| crystal | case | functional | B–Si separation averaged over 3 neighbours of the defect's boron atom (64-site supercell, single-k-point sampling) [Å] |
|---|---|---|---|
| elemental silicon | pair made of a substitutional arsenic atom and a substitutional boron atom, defect charge 0, point group C3v | HSE06 at r²SCAN's lattice | 2.099 |